{"compound": "hydroxylated (-111) facet of m-HfO2 bearing 2.3 terminal and 2.3 bridging OH groups plus 2.3 adsorbed H2O per nm²", "system": "N atom (in C8H24N4Ta; bonded to 2 C and Ta, and to Hf of the surface) of the adsorbed product of the step O-H* + Ta(NMe2)5 → O-Ta(NMe2)4* + HNMe2, at a coverage of 0.76/nm²", "method": "PBEsol ΔSCF on r²SCAN+rVV10 geometries", "remark": "not checked against measurements; the product may have lower forms", "ΔBE(N 1s) referenced to N with 2 C neighbors and one Ta neighbor in gaseous Ta(NMe2)5, 5-atom average [eV]": -0.49}
{"compound": "hydroxylated wurtzite ZnO(0001), with 5.6 bridging OH per nm²", "system": "C atom (in C2H7GaNO; bonded to 3 H and N; one of 2 alike) of the adsorbed product of the step O-Ga(NMe2)2* + H2O → O-Ga(NMe2)(OH)* + HNMe2 (earlier: Ga(NMe2)3 monomer binds at O-H and loses NMe2 as HNMe2), coverage 0.92 per nm²", "method": "HSE06 ΔSCF on r²SCAN+rVV10 geometries", "remark": "its lab check passed, but had no case like this; the slab has an unscreened polarization field; the slab's own field lowers the top's lines by roughly 0.2 eV against the substrate's; the product may have lower forms", "BE(C 1s) relative to E_vac of the surface prior to adsorption (single-line experimental calibration) [eV]": 288.87}
{"compound": "trigonal Pt2Al3", "space_group": "P-3m1", "system": "free-standing wire, 0.58 nm across and running along [2-1-10],, 7 atoms per unit cell, composition Al4Pt3, T = 300 K, transport along the wire axis", "method": "RPBE on rescaled r²SCAN geometries", "remark": "not checked against measurements; functionals differ widely on its moments", "ballistic conductance [G₀]": 4.97, "ballistic conductance per unit cross-sectional area [×10¹⁵ S/m²]": 1.42, "ballistic conductance per unit area relative to bulk": 2.99, "ratio of electrical conductivity to that of the bulk for a common constant relaxation time": 1.91}
{"compound": "pristine (0001) facet of alpha-Al2O3", "system": "band of the umbrella of CH3 bonded to Si (2 modes per cell) at the reacting site after the step SiMe2(NMe2)2 → SiMe2(NMe2)* + NMe2*, slab model with a cell area of 1.4 nm²", "method": "rev-vdW-DF2", "remark": "such values missed their lab check in r2SCAN+rVV10; other bonds also changed, which the equation doesn't show; the product may have lower forms", "intensity-weighted mean harmonic frequency [1/cm]": 1249}